Calculated properties

crystal	system	functional	remark	result
freestanding HfO2 membrane with (100) faces and 8 cation layers, derived from the tetragonal P42/nmc polymorph	orientation given for a 3.6 × 3.6 × 5.2 Å bulk cell, each surface with 3 NH in place of 3 O per 37 Å²	one-shot HSE06 on r2SCAN+rVV10 orbitals and geometries	this method missed its lab check; it may have no barrier to the lower form; sensitive to the arrangement of H; only metastable; the k-mesh can miss a band edge	ionisation energy I from bulk E_v (mean of top and bottom faces) 6.15 eV
amorphous HfO2 on amorphous InGaZnO4	O atom (bonded to 3 Ga at 1.88 to 2.00 Å; 2.9 Å from the defect's centre; 4.8 Å into the amorphous InGaZnO4 from the interface) at an O vacancy (charge 0; 6.5 Å into the amorphous InGaZnO4 from the interface) in a stack	HSE06 ΔSCF	atoms' shifts narrowly missed their lab check; one small model of the interface	O 1s binding energy shift with respect to the same atom without the defect -0.39 eV
the Σ7 (21-30) twin boundary in WC-type WC	-	RPBE	not checked against measurements	grain-boundary energy, γ_GB 2.936 J m⁻²
zinc blende AsGa	F substituting for As, neutral, off-site F, vacancy–interstitial-like, defect concentration 1×10²⁰ cm⁻³	r2SCAN + T-matrix and Boltzmann transport	this method missed its lab check	lattice thermal conductivity κ_L at 300 K in the mass-only approximation for defect scattering 37.0 W/(m K); κ_L (300 K, defect IFC perturbation only) 18.1 W/(m K)